Simulation summary

rhombohedral FrLuS2 (#166), (11-20) facet, 7.9 Å film by r2SCAN+SOC => surface energy σ 0.49 J m-2
orthorhombic Ag3F2Se (#71) by HSE03+SOC => density of states within about 0.2 eV of the Fermi energy 0.210 states/eV per atom
orthorhombic AlAu3Y4 (#25), neutral aluminum vacancy defect, 32-atom cell by DFT (r2SCAN) => density of states within about 0.4 eV of the Fermi energy 0.769 states/eV per atom
tetragonal Co2Mo4NbTi5 (#139) by DFT (r2SCAN) => calculated band gap Eg 0.00 eV
tetragonal CuPtSc (#107), (100) facet, 8.4 Å film by hybrid DFT (HSE06) => calculated band gap Eg 0.00 eV
hexagonal AgAl3Ge2La3 (#189) by DFT (LDA) (remark: doubtful: it includes the strain energy of another functional's geometry) => ΔEf -0.60 eV/atom
triclinic Cu3Na3P2S4Se4 (#1) by DFT (r2SCAN) => ΔEf -0.61 eV/atom
tetragonal Ni4Ta3 (#139), (100) facet, 7.8 Å film by r2SCAN+rVV10 => calculated band gap Eg 0.00 eV
monoclinic MnNiO6Sc2 (#14), (010) facet, 5.3 Å film by HISS (remark: not the ground state) => maximum local spin moment 2.687 μ_B
monoclinic IrSi (iridium monosilicide) (#14), (010) facet, 15.9 Å film by DFT-PBEsol => surface energy σ 2.27 J m-2
Ba3Hf3As2P4 (P-1) by r2SCAN+rVV10 => density of states within about 0.4 eV of the Fermi energy 0.157 states/eV per atom, energy of mixing ΔE_mix (reference states: BaHfAs2 and BaHfP2, both in space group R-3m) 2.226 meV per atom
SrBi2O4 (C2/m), Y substituting for Bi (site 1 of 2), 25% Y by hybrid DFT (HSE06) => calculated max. energy gap near EF 3.471 eV, calculated energy separation between the highest filled and lowest empty states 3.471 eV
ZrNb2WN4 (P3m1), Mo substituting for Nb (site 1 of 2), 1 in 8 by vdW-DF3-opt1 => energy of substitution 1.79 eV
tetragonal Sb4Zr3 (#139) by mBEEF => density of states within about 0.4 eV of the Fermi energy 0.497 states/eV per atom
hexagonal Ag3InZn3 (#176) by DFT (r2SCAN) => volume 16.6 Å3/atom
Al3Zr2, (110)-oriented film, about 9 Å thick ({210} on the underlying cubic axes), with Zn for the outermost Al by DFT-PBEsol => WF 3.54 eV
tetragonal CaCd3O4 (#123), antimony-on-cadmium substitution (site 2 of 2), 8.33% Sb by DFT-PBEsol => density of states within about 0.4 eV of the Fermi energy 0.055 states/eV per atom
PtAu3 (Pmmm), (110) surface, 4.6 Å film by EAM (force field) => surface energy σ 0.55 J m-2
NbRh (Pmma), (100) surface, 13.6 Å film by hybrid DFT (HSE06) => density of states within about 0.2 eV of the Fermi energy 0.583 states/eV per atom
monoclinic Cd4Hg2Se3Te3 (#6) by optPBE-vdW => calculated energy separation between the highest filled and lowest empty states 0.026 eV
tetragonal Br2ClIn2K (#139), neutral potassium vacancy defect, 30-atom cell by DFT (r2SCAN) => mean outward relaxation of the nearest neighbours around the defect 0.197 angstrom, largest displacement of a host atom 0.248 angstrom
cubic Cu6O8Y (#225), neutral oxygen vacancy defect, 60-atom cell, from the pure elements by MACE-MPA-0 (machine-learned potential) => formation energy E_f 2.21 eV
L21 Co2GeMn, arsenic-on-cobalt substitution, 1 in 16 by DFT (r2SCAN) => length of lattice vector a 5.744 angstrom, average distance from the dopant site to its 8 nearest neighbors 2.587 angstrom, volumetric strain based on volume per atom 3.132 %
orthorhombic BaPtZn4 (#51) by DFT (r2SCAN) => length of lattice vector a 8.012 angstrom, cell length b 4.095 angstrom, c lattice constant 7.743 angstrom